Within r2SCAN+rVV10, a slab model of the monoclinic HfO2 (100) surface (P21/c, free-standing, 8 cation layers) (zero adsorbate coverage) (remark: not checked against measurements) is found to have an E_surf (mean of both faces) of 2.2 J/m^2, an energy measured from that of the bulk P21/c monoclinic structure of 467.3 meV per cation and an abs. face-to-face vacuum-level offset of 0.00 eV. an unsupported (100) thin film of I41/amd anatase TiO2 with a thickness of 3 metal-atom layers (zero adsorbate coverage) was studied in r2SCAN on r2SCAN+rVV10 geometries (remark: not checked against measurements; it may have no barrier to the lower form; only metastable), where its E_surf (mean of both faces) equals 0.9 J/m^2 and its abs. face-to-face vacuum-level offset equals 0.00 eV. a free-standing (011) slab of polar orthorhombic (Pca21) Hf0.5Zr0.5O2 with 8 cation layers (P_s along c, interleaved Hf and Zr atomic layers, each surface carrying 4 H2O and the positive one donating 1 H⁺ to the negative one, counts per 37 Å² cell) was studied in LDA on r2SCAN+rVV10 geometries (remark: not checked against measurements), where its E_surf (mean of both faces, relative to the crystal and free H2O at 0 K) equals -1.0 J/m^2, its relative energy (references: bulk monoclinic P21/c and free H2O, 0 K) equals -247.2 meV per cation and its parent bulk phase energy with the monoclinic (P21/c) bulk set to zero equals 43.3 meV per cation. a slab model of the monoclinic ZrO2 (011) surface (P21/c, free-standing, 8 cation layers) (zero adsorbate coverage) was studied in LDA on r2SCAN+rVV10 geometries (remark: not checked against measurements), where its E_surf (mean of both faces) equals 1.7 J/m^2, its energy measured from that of the bulk P21/c monoclinic structure equals 499.9 meV per cation and its abs. face-to-face vacuum-level offset equals 0.00 eV. Within optB88-vdW//rev-vdW-DF2, tetragonal Al3Ta(101) surface (#139) (outer planes as cut: Ta/Al/Al/Al at depths of 0.0/0.9/1.8/2.6 Å, axes: 3.8 × 3.8 × 8.6 Å) (remark: not checked against measurements) is found to have an E_surf (at mid-range chemical potentials) of 3.4 J/m^2. an unsupported monoclinic θ-Al2O3(001) film (C2/m, 3 cation layers) (indices based on a 11.8 × 2.9 × 5.6 Å unit cell, bare surfaces) was studied in PBEsol on r2SCAN+rVV10 geometries (remark: not checked against measurements), where its E_surf (mean of both faces) equals 1.9 J/m^2, its energy relative to the bulk α (corundum, R-3c) phase equals 785.3 meV per cation, its energy of the crystal that it was cut from relative to the bulk α (corundum, R-3c) phase equals 94.7 meV per cation and its abs. face-to-face vacuum-level offset equals 0.59 eV. cubic NiSi2(311) surface (#225) (outer planes as cut: Ni/Si/Si/Ni at depths of 0.0/0.4/1.2/1.6 Å) was studied in optB88-vdW//rev-vdW-DF2 (remark: not checked against measurements; in this method the crystal is unstable against its neighbouring phases), where its E_surf (at mid-range chemical potentials) equals 1.6 J/m^2. The (3 2 -1) surface plane of cubic W (#229) (stepped surface with (110) terraces, unreconstructed) was studied in r2SCAN+rVV10 on rescaled PBEsol geometries (remark: not checked against measurements), where its E_surf equals 4.2 J/m^2. Within HSE06 on r2SCAN+rVV10 geometries, a free-standing (0001) film of 3 cation layers cut from wurtzite (P63mc) AlN (2×2 cell, with 3 × (OH⁻ added on the positive face and H⁺ added on the negative face) per 33 Å² cell) (remark: not checked against measurements) is found to have an E_surf (mean of both faces, relative to the crystal and free H2O at 0 K) of -0.1 J/m^2 and an E − E(bulk P63mc wurtzite + free H2O) at 0 K of -24.1 meV per cation. a freestanding (111) film of cubic-phase CeO2 (fluorite, space group Fm-3m) with a thickness of 8 cation layers (zero adsorbate coverage) was studied in PBEsol on r2SCAN+rVV10 geometries (remark: not checked against measurements), where its E_surf (mean of both faces) equals 0.8 J/m^2, its energy relative to the bulk cubic (fluorite, Fm-3m) phase equals 164.5 meV per cation and its abs. face-to-face vacuum-level offset equals 0.00 eV. Within LDA on rescaled PBEsol geometries, the (2 1 -1) surface plane of MoSi2 (C11b structure, unreconstructed, vicinal to (110), lowest-energy edge termination in PBEsol at midway chemical potentials, whose least coordinated atom is Si with 5 neighbours, stoichiometric) (remark: not checked against measurements) is found to have an E_surf of 2.7 J/m^2. The (102) surface of Rh2Si (Pnma) (outer planes as cut: Rh/Rh/Rh/Rh at depths of 0.0/0.1/0.3/0.7 Å, axes: 5.5 × 3.9 × 7.4 Å) was studied in optB88-vdW//rev-vdW-DF2 (remark: not checked against measurements), where its E_surf (at mid-range chemical potentials) equals 2.4 J/m^2.